Calculated properties

| Crystal | Case | Functional | Remark | ΔE‡ from the separately adsorbed reactants [eV] |
|---|---|---|---|---|
| the reaction TiCp2* + H* → Ti(Cp)* + CpH* on Al-terminated Al3Ti(110) | - | r2SCAN+rVV10//rev-vdW-DF2 | the same calculation in rev-vdW-DF2 missed its lab check; a bond is so stretched that an adsorbate may be little more than its pieces; a lower path, on which other bonds change too, may exist; the barrier may be far too high, as the path may not begin at the reactant's lowest pose; the path may not begin at the reactant's pose; DFT didn't follow the whole path | 0.72 |
| step in which adsorbed Ir(CH2CHCH2)(CO)3 and adsorbed H react to give adsorbed Ir(CO)3 and adsorbed CH3CHCH2 on Ir(111) | - | r2SCAN+rVV10//rev-vdW-DF2 | the same calculation in rev-vdW-DF2 missed its lab check; a bond is so stretched that an adsorbate may be little more than its pieces; a ligand is bound by another atom than usual; the saddle is only one stage's, and another may be higher; a lower path, on which other bonds change too, may exist; the barrier may be far too high, as the path may not begin at the reactant's lowest pose; DFT didn't follow the whole path | 2.02 |
| Al(CH3)2* + RhCl(CO)2* → Al(CH3)2Cl* + Rh(CO)2* on Rh(111) | - | RPBE//rev-vdW-DF2 | - | 0.29 |
| reaction MoI4* + SiH3* → MoI3* + SiH3I* on Si-terminated hexagonal MoSi2(10-11) | - | rev-vdW-DF2 | this method missed its lab check; the surface itself rearranges; close to its periodic image, so may depend on the cell's size; only an estimate, as no saddle converged; further bonds break past the saddle | 1.34 |
| the reaction AlH(CH3)2Cl* + Ir(CO)3* → Ir(CH3)(CO)3* + AlH(CH3)Cl* on Al/Ir-terminated IrAl(110) | - | r2SCAN+rVV10//rev-vdW-DF2 | the same calculation in rev-vdW-DF2 missed its lab check; a bond is so stretched that an adsorbate may be little more than its pieces | 1.66 |
| reaction Co(iPr-amd)2* + H* → Co(iPr-amd)* + HiPr-amd* on Al/Co-terminated CoAl(110) | HiPr-amd: N,N'-diisopropylacetamidine, iPr-amd: N,N'-diisopropylacetamidinate | rev-vdW-DF2 | this method missed its lab check; the program warned about an electronic state | 2.12 |
| the reaction Ru(C6H6)(chd)* + O* → Ru(chd)* + cyclo[CH(O)CHCHCHCHCH]* on Ru(0001) | chd: 1,3-cyclohexadiene | rev-vdW-DF2 | this method missed its lab check; the path may rise further; only an estimate, as no saddle converged | 1.23 |
| reaction Ti(N(CH3)2)2(CH3)Cl* + H* → Ti(N(CH3)2)2Cl* + CH4* on Al-terminated γ-TiAl(110) | - | rev-vdW-DF2 | this method missed its lab check | 1.30 |
| reaction Sc(acac)3* + H* → Sc(acac)2* + Hacac* on Al/Sc-terminated Al3Sc(111) | Hacac: acetylacetone (enol), acac: acetylacetonate | r2SCAN+rVV10//rev-vdW-DF2 | the same calculation in rev-vdW-DF2 missed its lab check; DFT didn't follow the whole path | 2.11 |
| reaction TaH2* + H* → TaH* + H2* on Si-terminated TaSi2(10-12) | - | RPBE//rev-vdW-DF2 | the surface itself rearranges | 0.90 |
| the reaction MoO2(NH)Cl2* + H* → MoO2(NH)Cl* + HCl* on Mo/N-terminated β-Mo2N(001) | - | r2SCAN+rVV10//rev-vdW-DF2 | the same calculation in rev-vdW-DF2 missed its lab check; only an estimate, as no saddle converged | 2.08 |
| reaction Si3H8* + F* → SiH3SiH2SiH2* + HF* on Si-terminated Mo3Si(110) | - | r2SCAN+rVV10//rev-vdW-DF2 | the same calculation in rev-vdW-DF2 missed its lab check | 1.76 |
| step in which adsorbed CH2C and adsorbed O react to give adsorbed CHC and adsorbed OH on Mo(110) | - | RPBE//rev-vdW-DF2 | only an estimate, as no saddle converged | 1.13 |
| the reaction SiH4* + Cl* → SiH3* + HCl* on Cu(111) | - | RPBE//rev-vdW-DF2 | - | 0.84 |
| step in which adsorbed CH2C(O)CHC(CH2)O and adsorbed O react to give adsorbed CH2C(O)CHC(CH)O and adsorbed OH on Co(0001) | - | optB88-vdW//rev-vdW-DF2 | the same calculation in rev-vdW-DF2 missed its lab check | 1.62 |
| reaction Ni(EtCp)2* + H* → Ni(EtCp)* + EtCpH* on Al/Ni-terminated NiAl(110) | EtCpH: 1-ethylcyclopentadiene | RPBE//rev-vdW-DF2 | the path may rise further; only an estimate, as no saddle converged | 1.47 |
| the reaction Ti(NH2)Br2* + H* → Ti(NH2)Br* + HBr* on N/Ti-terminated TiN(100) | - | rev-vdW-DF2 | this method missed its lab check; the saddle is only one stage's, and another may be higher; freeing the products takes more than this barrier; DFT didn't follow the whole path; a reactant or product has no intact minimum | 1.98 |
| step in which adsorbed CoCl2 and adsorbed SiH3 react to give adsorbed CoCl and adsorbed SiH3Cl on Si-terminated CoSi2(111) | - | rev-vdW-DF2 | this method missed its lab check; only an estimate, as no saddle converged; further bonds break past the saddle; the top lies below the separated reactants or products | 0.52 |
| step in which adsorbed Al(CH3)2 and adsorbed RuF5 react to give adsorbed Al(CH3)2F and adsorbed RuF4 on Al-terminated RuAl(100) | - | RPBE//rev-vdW-DF2 | a lower minimum lies just before the saddle | 0.40 |
| MoH_ads + H_ads -> Mo_ads + H2_ads on Mo5Si3(110) (Si-terminated) | - | r2SCAN+rVV10//rev-vdW-DF2 | the same calculation in rev-vdW-DF2 missed its lab check; only an estimate, as no saddle converged; the top lies below the separated reactants or products | 1.07 |
| reaction Ni(Cp)* + O* → Ni(cyclo[CCHCHCHCH])* + OH* on Ni(111) | - | rev-vdW-DF2 | this method missed its lab check | 1.46 |
| reaction W(N(CH3)2)2* + O* → W(CH3NCH2)(N(CH3)2)* + OH* on W(110) | - | rev-vdW-DF2 | this method missed its lab check | 1.80 |
| SiF* + H* → HF* + Si* step on the Si-terminated (112) facet of tetragonal WSi2 | - | r2SCAN+rVV10//rev-vdW-DF2 | the same calculation in rev-vdW-DF2 missed its lab check; the surface itself rearranges | 2.41 |